Ga2CuPt2MnTi2 in P-4m2; r²SCAN; electrons per atom (filled shells, Ti 3d) 2.9; band centre from the Fermi level (filled shells, Ti 3d) -2.53 eV; electrons per atom (filled shells, Mn 3d) 5.7; band centre from the Fermi level (filled shells, Mn 3d) -2.70 eV; electrons per atom (filled shells, Pt 5d) 8.9; band centre from the Fermi level (filled shells, Pt 5d) -4.54 eV
UPd2Tl2S4 in C2/m; r²SCAN; electrons per atom (filled shells, Tl 6s) 1.9; band centre from the Fermi level (filled shells, Tl 6s) -5.07 eV; electrons per atom (filled shells, Tl 6p) 0.9; electrons per atom (filled shells, Pd 4d) 9.1; band centre from the Fermi level (filled shells, Pd 4d) -2.65 eV; electrons per atom (filled shells, U 6d) 2.6
Al4Ga3ZnBa2 in P-4m2; r²SCAN; electrons per atom (filled shells, Ba 5p) 5.9; band centre from the Fermi level (filled shells, Ba 5p) -13.43 eV; electrons per atom (filled shells, Zn 3d) 10; band centre from the Fermi level (filled shells, Zn 3d) -7.36 eV; electrons per atom (filled shells, Ga 4s) 1.1; band centre from the Fermi level (filled shells, Ga 4s) -6.53 eV
Au2CaBaP2 in P-3m1; r²SCAN; electrons per atom (filled shells, Ba 5p) 6.0; band centre from the Fermi level (filled shells, Ba 5p) -14.24 eV; electrons per atom (filled shells, Au 5d) 9.7; band centre from the Fermi level (filled shells, Au 5d) -5.55 eV; electrons per atom (filled shells, P 3p) 4.5; band centre from the Fermi level (filled shells, P 3p) -3.55 eV
Ti2Sc2O5S2 in I4/mmm; r²SCAN; electrons per atom (filled shells, S 3p) 4.8; band centre from the valence band top (filled shells, S 3p) -2.12 eV
Rb2CeY2S6 in C2/m; r2SCAN+rVV10; electrons per atom (filled shells, Rb 4p) 6.0; band centre from the valence band top (filled shells, Rb 4p) -9.76 eV; electrons per atom (filled shells, Ce 5d) 2.1; electrons per atom (filled shells, Ce 4f) 1.0; band centre from the valence band top (filled shells, Ce 4f) -0.47 eV; electrons per atom (filled shells, Y 4d) 1.7
Ir4RhLa8 in R-3m; r²SCAN; electrons per atom (filled shells, Ir 5d) 8.0; band centre from the Fermi level (filled shells, Ir 5d) -2.62 eV
YSe in P63/mmc; r²SCAN; electrons per atom (filled shells, Y 4d) 2.2; electrons per atom (filled shells, Se 4p) 4.6; band centre from the Fermi level (filled shells, Se 4p) -5.20 eV
InPtSr3 in C2/m; r²SCAN; electrons per atom (filled shells, Pt 5d) 9.5; band centre from the Fermi level (filled shells, Pt 5d) -2.75 eV; electrons per atom (filled shells, In 5s) 1.6; band centre from the Fermi level (filled shells, In 5s) -5.12 eV; electrons per atom (filled shells, In 5p) 2.9; band centre from the Fermi level (filled shells, In 5p) -1.07 eV
TaCrLaO6 in P-31c; r2SCAN+U; electrons per atom (filled shells, La 5d) 1.0; band centre from the valence band top (filled shells, La 5d) -3.44 eV; electrons per atom (filled shells, La 4f) 0.2; band centre from the valence band top (filled shells, La 4f) -2.32 eV; electrons per atom (filled shells, Cr 3d) 3.9; band centre from the valence band top (filled shells, Cr 3d) -3.14 eV
TaMg2AcN4 in Pmn2_1; r²SCAN; electrons per atom (filled shells, N 2p) 4.4; band centre from the valence band top (filled shells, N 2p) -1.85 eV
RuPaAsH in P4/nmm; r²SCAN; electrons per atom (filled shells, As 4s) 1.4; band centre from the Fermi level (filled shells, As 4s) -12.23 eV; electrons per atom (filled shells, As 4p) 3.2; band centre from the Fermi level (filled shells, As 4p) -4.52 eV; electrons per atom (filled shells, H 1s) 1.0; band centre from the Fermi level (filled shells, H 1s) -5.19 eV
BaSr4InAl5 in P-6m2; r²SCAN; electrons per atom (filled shells, Ba 5p) 5.9; band centre from the Fermi level (filled shells, Ba 5p) -13.59 eV; electrons per atom (filled shells, In 5s) 1.6; band centre from the Fermi level (filled shells, In 5s) -4.86 eV; electrons per atom (filled shells, In 5p) 3.2; band centre from the Fermi level (filled shells, In 5p) -0.76 eV
SrCa2Al9 in R-3m; r²SCAN; electrons per atom (filled shells, Al 3p) 2.4; band centre from the Fermi level (filled shells, Al 3p) -3.28 eV
C10H5ClO3 in P-1; r2SCAN+rVV10; electrons per atom (filled shells, C 2p) 2.6; band centre from the valence band top (filled shells, C 2p) -5.39 eV; electrons per atom (filled shells, H 1s) 0.7; band centre from the valence band top (filled shells, H 1s) -6.21 eV; electrons per atom (filled shells, O 2p) 4.3; band centre from the valence band top (filled shells, O 2p) -3.98 eV
BaBi5 in Immm; r2SCAN+rVV10; electrons per atom (filled shells, Ba 5p) 6.0; band centre from the Fermi level (filled shells, Ba 5p) -14.17 eV; electrons per atom (filled shells, Bi 6s) 1.9; band centre from the Fermi level (filled shells, Bi 6s) -10.91 eV; electrons per atom (filled shells, Bi 6p) 3.3; band centre from the Fermi level (filled shells, Bi 6p) -2.66 eV